Task: estimate the HSE06 result for FeZn2Al6 (space group P-62m, #189) (remark: doubtful: it includes the strain energy of another functional's geometry).
Answer: ΔHf 0.05 eV atom⁻¹

Task: estimate the r2SCAN result for V3Mn2ReCo3Pt3 (space group P-1, #2) (remark: doubtful).
Answer: average volume per atom 13.4 Å³ per atom

Task: estimate the r2SCAN result for the W_Te defect (4-fold site) in Ga2Te5 (space group I4/m, #87) (1 of 20 replaced).
Answer: energy of substitution 2.81 eV

Task: estimate the LDA result for the Y3PtAl3Ge2 (10-10) surface (space group P-62m, #189) (18.0-Å-thick slab).
Answer: calculated band-gap energy 0.00 eV

Task: estimate the r2SCAN result for the V_Zn^{×} defect (site 2 of 3) in Ca2MgZn4Al3 (space group P-4m2, #115) (simulation box of 30 atoms).
Answer: DOS within ~0.4 eV of EF 0.425 states/eV per atom

Task: estimate the r2SCAN result for a neutral Hf vacancy (16-fold site) in Hf4SiC2 (space group P21/m) (28-atom cell, from the pure elements).
Answer: energy of formation 4.21 eV

Task: estimate the r2SCAN result for the (001) surface of Co2Ni (space group I41/amd) (10.3 Å film).
Answer: DOS within ~0.2 eV of EF 0.870 states/eV per atom and largest local magnetic moment (spin contribution) 2.072 μB

Q: What does TM give for the N_i^{×} defect in Ca5Y3S8 (space group R-3m, #166) (simulation box of 32 atoms)?
A: The DOS within ~0.4 eV of EF is 0.188 states/eV per atom.

Task: estimate the PET-OMAD-S (machine-learned potential) result for the V_Pb^{×} defect (next to 2 S and 4 Se) in ordered PbS0.4Se0.6 (space group Immm, #71) (30-atom simulation cell, with respect to the elemental phases).
Answer: energy of formation 1.70 eV

Task: estimate the PBEsol result for SrGeV2O8 (space group C2/m).
Answer: calculated band-gap energy 2.98 eV

Q: What does r2SCAN give for the H_i^{×} defect in BaPt2As2 (space group I4/mmm, #139) (simulation box of 25 atoms)?
A: The DOS within ~0.4 eV of EF is 0.407 states/eV per atom.

Task: estimate the LDA result for the V_In^{×} defect (9-fold site) in IrIn5 (space group I4/mcm, #140) (simulation box of 24 atoms).
Answer: DOS within ~0.4 eV of EF 0.382 states/eV per atom